Computed values

With ωB97M-V/SMD//B3LYP-D4 with 12 explicit outer waters, we obtain for the [Zn(C7H5O2)(H2O)5]⁺ cation in water (octahedral, singlet, ligand bound by 1 carboxyl O; ligand, in any protonation state: benzoate) a sum of IAO charges on the outer-shell water molecules of 0.38 e. With ωB97M-V/SMD//B3LYP-D4 with 12 explicit outer waters, we obtain for [In(C6H8N3O2)(H2O)3]2+ (solvent: water) (octahedral, singlet, ligand bound by 1 amine N, 1 carboxyl O and 1 ring N, protonated at ring N; ligand, in any protonation state: L-histidinate) (remark: a structure keeps a stray imaginary mode) a sum of IAO charges on the outer-shell water molecules of 0.56 e. Calculations on the aqueous [Cu(C2H5O7P2)(H2O)4]⁻ ion (square pyramidal, doublet, ligand bound by 1 phosphoryl O, protonated at alcohol O and phosphoryl O; ligand, in any protonation state: 1-hydroxyethane-1,1-diphosphonate) with ωB97M-V/SMD//B3LYP-D4 with 12 explicit outer waters yield a sum of IAO charges on the outer-shell water molecules of -0.18 e. With ωB97M-V/SMD//B3LYP-D4 with 12 explicit outer waters, we obtain for aqueous-phase [Ta(SO4)2(OH)(H2O)3] (dodecahedral, singlet, ligand bound by 4 sulfuryl O; ligand, in any protonation state: sulfate) a sum of IAO charges on the outer-shell water molecules of 0.53 e. With ωB97M-V/SMD//B3LYP-D4 with 12 explicit outer waters, we obtain for aqueous [Zn(C2H3O2)(H2O)5]⁺ (octahedral, singlet, ligand bound by 1 carboxyl O; ligand, in any protonation state: acetate) a sum of IAO charges on the outer-shell water molecules of 0.23 e. With ωB97M-V/SMD//B3LYP-D4 with 12 explicit outer waters, we obtain for [Ru(CH4N2O)(H2O)5]³⁺(aq) (octahedral, doublet, ligand bound by 1 carbonyl O; ligand, in any protonation state: urea) a sum of IAO charges on the outer-shell water molecules of 0.81 e. Calculations on aqueous-phase [Hf(NO2)(OH)3(H2O)3] (capped octahedral, singlet, ligand bound by 1 O; ligand, in any protonation state: nitrite) with ωB97M-V/SMD//B3LYP-D4 with 12 explicit outer waters yield a sum of IAO charges on the outer-shell water molecules of -0.07 e. With ωB97M-V/SMD//B3LYP-D4 with 12 explicit outer waters, we obtain for aqueous-phase [Sn(C3H2O4)(OH)2(H2O)2] (octahedral, singlet, ligand bound by 2 carboxyl O; ligand, in any protonation state: malonate) a sum of IAO charges on the outer-shell water molecules of 0.20 e. Calculations on aqueous [Ni(C2H7O7P2)(H2O)5]⁺ (octahedral, triplet, ligand bound by 1 phosphoryl O, protonated at alcohol O and phosphoryl O ×3; ligand, in any protonation state: 1-hydroxyethane-1,1-diphosphonate) with ωB97M-V/SMD//B3LYP-D4 with 12 explicit outer waters yield a sum of IAO charges on the outer-shell water molecules of 0.41 e. Calculations on aqueous [Pb(H2PO4)(H2O)4]⁺ (roughly square pyramidal, singlet, ligand bound by 1 phosphoryl O, protonated at phosphoryl O ×2; ligand, in any protonation state: phosphate) with ωB97M-V/SMD//B3LYP-D4 with 12 explicit outer waters yield a sum of IAO charges on the outer-shell water molecules of 0.21 e. With ωB97M-V/SMD//B3LYP-D4 with 12 explicit outer waters, we obtain for aqueous [Al(C2HO4)(H2O)4]²⁺ (octahedral, singlet, ligand bound by 2 carboxyl O, protonated at carboxyl O; ligand, in any protonation state: oxalate) a sum of IAO charges on the outer-shell water molecules of 0.85 e. Calculations on the aqueous [MoO3(H3SiO4)]⁻ ion (tetrahedral, singlet, ligand bound by 1 O, protonated at O ×3; ligand, in any protonation state: silicate) with ωB97M-V/SMD//B3LYP-D4 with 12 explicit outer waters yield a sum of IAO charges on the outer-shell water molecules of -0.13 e. Calculations on the aqueous [NbOF3(OH)(H2O)]⁻ ion (singlet state, octahedral geometry) with ωB97M-V/SMD//B3LYP-D4 with 12 explicit outer waters yield a sum of IAO charges on the outer-shell water molecules of -0.12 e. Calculations on [Hg(NH3)2(H2O)2]2+ (solvent: water) (seesaw, S = 0) with ωB97M-V/SMD//B3LYP-D4 with 12 explicit outer waters yield a sum of IAO charges on the outer-shell water molecules of 0.37 e. With ωB97M-V/SMD//B3LYP-D4 with 12 explicit outer waters, we obtain for aqueous [As(C2O4)(OH)(H2O)] (seesaw, singlet, ligand bound by 2 carboxyl O; ligand, in any protonation state: oxalate) a sum of IAO charges on the outer-shell water molecules of 0.06 e. With ωB97M-V/SMD//B3LYP-D4 with 12 explicit outer waters, we obtain for the aqueous [Mn(HO2)3(H2O)3]⁻ ion (octahedral, sextet, ligand bound by 2 O and 1 OH, protonated at O ×2 and coordinated O; ligand, in any protonation state: peroxide) a sum of IAO charges on the outer-shell water molecules of -0.27 e.